Computed values

alpha-aluminum oxide, substitutional Li impurity at the Al site (Li_Al), in its lowest form at each charge
functional: HSE06
remark: the supercell may bias an open shell's anisotropy; not checked against measurements
linear strain dependence of the formation energy under in-plane biaxial tension on (001), defect charge -1, Fermi level pinned at the valence band edge: -188 meV/%
strain derivative of the defect formation energy for uniaxial stress along [100] (tensile strain positive), charge state -1, E_F at the VBM, minimum over defect orientations: -68 meV/%
strain coefficient of the formation energy (tension positive) for uniaxial loading along [100] with free lateral relaxation, most positive over orientations, charge -1, Fermi level at E_V: -64 meV/%

beta-silicon nitride, Rh interstitial (Rh_i), in its lowest form at each charge
functional: r²SCAN
remark: the supercell may bias an open shell's anisotropy; not checked against measurements
linear strain dependence of the formation energy under in-plane biaxial tension on (001), defect charge +1, Fermi level pinned at the valence band edge: -80 meV/%
strain sensitivity of the charged-state formation energy at the VBM, q = +1, uniaxial tensile stress along [100], signed per unit tensile strain: -23 meV/%

monoclinic hafnia (P2_1/c, monoclinic), F interstitial paired with a substitutional F impurity at the O site (F_i–F_O), in its lowest form at each charge
functional: r²SCAN
remark: the supercell may bias an open shell's anisotropy; not checked against measurements
linear strain dependence of the formation energy under in-plane biaxial tension on (001), defect charge -1, Fermi level pinned at the valence band edge: -21 meV/%
strain sensitivity of the charged-state formation energy at the VBM, q = -1, uniaxial tensile stress along [100], signed per unit tensile strain: -31 meV/%

hexagonal lanthana (P-3m1, trigonal), substitutional Cr impurity at the La site (Cr_La), in its lowest form at each charge
functional: r²SCAN
remark: the supercell may bias an open shell's anisotropy; not checked against measurements
dE_f/dε for biaxial strain in the (001) plane, tension positive, q = 0: 162 meV/%
lowest slope of formation energy vs. tensile strain among defect orientations, uniaxial stress along [100], charge 0: 17 meV/%
maximum ∂E_form/∂ε over orientations, uniaxial tension along [100] with lateral relaxation, charge state 0: 59 meV/%

beta-gallium(III) oxide, substitutional Si impurity at the Ga site paired with a substitutional N impurity at the O site (Si_Ga–N_O), in its lowest form at each charge
functional: DD-r2SCAN
remark: the pair may not be bound; the supercell may bias an open shell's anisotropy; not checked against measurements
linear strain dependence of the formation energy under in-plane biaxial tension on (001), defect charge +1, Fermi level pinned at the valence band edge: 5 meV/%
strain sensitivity of the charged-state formation energy at the VBM, q = +1, uniaxial tensile stress along [100], signed per unit tensile strain: -5 meV/%

low quartz (silicon dioxide), C interstitial (C_i), in its lowest form at each charge
functional: HSE06
remark: the supercell may bias an open shell's anisotropy; not checked against measurements
linear strain dependence of the formation energy under in-plane biaxial tension on (001), defect charge -1, Fermi level pinned at the valence band edge: -37 meV/%
strain derivative of the defect formation energy for uniaxial stress along [100] (tensile strain positive), charge state -1, E_F at the VBM, minimum over defect orientations: -49 meV/%
strain coefficient of the formation energy (tension positive) for uniaxial loading along [100] with free lateral relaxation, most positive over orientations, charge -1, Fermi level at E_V: 12 meV/%

sinoite (disilicon dinitride oxide), H interstitial paired with a Si monovacancy (H_i–V_Si), in its lowest form at each charge
functional: HSE06
remark: the supercell may bias an open shell's anisotropy; not checked against measurements
linear strain dependence of the formation energy under in-plane biaxial tension on (001), defect charge -2, Fermi level pinned at the valence band edge: -91 meV/%
strain sensitivity of the charged-state formation energy at the VBM, q = -2, uniaxial tensile stress along [100], signed per unit tensile strain: -75 meV/%

IGZO (P2/m, monoclinic), substitutional Re impurity at the Ga site (Re_Ga), with its cations ordered, in its lowest form at each charge
functional: HSE06
remark: the supercell may bias an open shell's anisotropy; not checked against measurements
linear strain dependence of the formation energy under in-plane biaxial tension on (001), defect charge +2, Fermi level pinned at the valence band edge: 70 meV/%
strain sensitivity of the charged-state formation energy at the VBM, q = +2, uniaxial tensile stress along [100], signed per unit tensile strain: 4 meV/%

bixbyite indium(III) oxide (Ia-3, cubic), substitutional Ir impurity at the In site (Ir_In), in its lowest form at each charge
functional: r²SCAN
remark: the supercell may bias an open shell's anisotropy; not checked against measurements
lowest (most negative or least positive) strain derivative of the formation energy among defect orientations, (001) biaxial tension, charge state +1, Fermi level at the valence band maximum: 43 meV/%
biaxial strain coefficient of the defect formation energy ((001) plane, tensile positive), highest value over all orientations, charge state +1, Fermi energy at the valence-band edge: 72 meV/%
strain derivative of the defect formation energy for uniaxial stress along [110] (tensile strain positive), charge state +1, E_F at the VBM, minimum over defect orientations: 13 meV/%
strain coefficient of the formation energy (tension positive) for uniaxial loading along [110] with free lateral relaxation, most positive over orientations, charge +1, Fermi level at E_V: 27 meV/%

rutile germania (P4_2/mnm, tetragonal), H interstitial paired with a substitutional N impurity at the O site (H_i–N_O), in its lowest form at each charge
functional: r²SCAN
remark: the supercell may bias an open shell's anisotropy; not checked against measurements
linear strain dependence of the formation energy under in-plane biaxial tension on (001), defect charge +1, Fermi level pinned at the valence band edge: -98 meV/%
strain derivative of the defect formation energy for uniaxial stress along [100] (tensile strain positive), charge state +1, E_F at the VBM, minimum over defect orientations: -67 meV/%
strain coefficient of the formation energy (tension positive) for uniaxial loading along [100] with free lateral relaxation, most positive over orientations, charge +1, Fermi level at E_V: 15 meV/%

ordered Hf0.5Zr0.5O2 (Pc, monoclinic), substitutional Co impurity at the Hf site (Co_Hf), an ordered alloy, in its lowest form at each charge
functional: r²SCAN
remark: the supercell may bias an open shell's anisotropy; not checked against measurements
linear strain dependence of the formation energy under in-plane biaxial tension on (001), defect charge -1, Fermi level pinned at the valence band edge: 30 meV/%
strain sensitivity of the charged-state formation energy at the VBM, q = -1, uniaxial tensile stress along [100], signed per unit tensile strain: 3 meV/%

monoclinic ZrO2 (P21/c), Si on Zr's site next to interstitial O, in its lowest form at each charge
functional: r²SCAN
remark: the supercell may bias an open shell's anisotropy; not checked against measurements
linear strain dependence of the formation energy under in-plane biaxial tension on (001), defect charge +1, Fermi level pinned at the valence band edge: 134 meV/%
strain sensitivity of the charged-state formation energy at the VBM, q = +1, uniaxial tensile stress along [100], signed per unit tensile strain: 59 meV/%

magnesia (Fm-3m, cubic), substitutional Au impurity at the Mg site (Au_Mg), in its lowest form at each charge
functional: DD-r2SCAN
remark: the supercell may bias an open shell's anisotropy; not checked against measurements
min. slope of formation energy vs. (001) biaxial tensile strain across orientational variants of the defect, charge 0: -217 meV/%
upper bound over defect orientations of the formation energy change per unit tensile biaxial strain in the (001) plane, defect charge 0: -43 meV/%
lowest slope of formation energy vs. tensile strain among defect orientations, uniaxial stress along [110], charge 0: -102 meV/%
maximum ∂E_form/∂ε over orientations, uniaxial tension along [110] with lateral relaxation, charge state 0: -20 meV/%